First-principles data

Calculations on HfGa12 (Fm-3m) with WC+SOC yield a computed VBM–CBM gap of 0.0 eV.
With DFT-PBEsol, we obtain for SrAl2ZrO6 (R32) an electron effective mass of 1.79 m_0.